the reaction Ir(EtCp)(cod)* → Ir(cyclo[CH2CH2CHCHCH2CHCHCH])(EtCp)* + H* on Ir(100) (cod: 1,5-cyclooctadiene) was studied in harmonic transition-state theory on rev-vdW-DF2 (remark: this method missed its lab check on barriers), where its decadic logarithm of the forward rate coefficient in s⁻¹ at 200 °C equals 8.4, its decadic logarithm of the forward rate coefficient in s⁻¹ at 300 °C equals 9.2, its decadic logarithm of the forward rate coefficient in s⁻¹ at 400 °C equals 9.7 and its reactive sticking coefficient at 300 °C (log10) equals 0.0.
the reaction Rh(acac)(cod)* + O* → Rh(acac)* + cyclo[CH(O)CH2CH2CHCHCH2CH2CH]* on Rh(211) precovered with 7.9 O per nm² (1.78 nm² cell, acac: acetylacetonate, cod: 1,5-cyclooctadiene) was studied in harmonic transition-state theory on rev-vdW-DF2 (remark: this method missed its lab check on clean surfaces' barriers; the surface itself rearranges; the layer rearranges into a higher form than its reference, and a lower one may exist; the barrier may be too high, as the path starts above the reactants' lowest state; the barrier may be too low, as DFT didn't follow the whole path; a lower path may have been missed; DFT didn't follow the whole path; may be too fast, as any rise to the separated fragments isn't counted), where its log₁₀(k$_{1}$/s⁻¹), forward step, per site with θ = 1 for each adsorbed reactant, T = 200 °C equals -21.0, its log₁₀(k$_{1}$/s⁻¹), forward step, per site with θ = 1 for each adsorbed reactant, T = 300 °C equals -15.0 and its log₁₀(k$_{1}$/s⁻¹), forward step, per site with θ = 1 for each adsorbed reactant, T = 400 °C equals -10.8.
Within harmonic transition-state theory on rev-vdW-DF2, the decomposition of N$_{2}$O* to N$_{2}$* + O* on the (0001) surface of ruthenium precovered with ethylbenzene at 1.3 molecules per square nanometer (1.59 nm² cell, PhEt: ethylbenzene) (remark: this method missed its lab check on clean surfaces' barriers) is found to have a decadic logarithm of the forward rate coefficient in s⁻¹ at 200 °C of 11.8, a decadic logarithm of the forward rate coefficient in s⁻¹ at 300 °C of 12.1, a decadic logarithm of the forward rate coefficient in s⁻¹ at 400 °C of 12.3, a log10 k$_{b}$ (s⁻¹ per site, unit coverages) at 300 °C of -11.7 and a log10 of the unblocked reaction probability per gas-surface encounter at 300 °C (no blocking by the layer) of 0.0.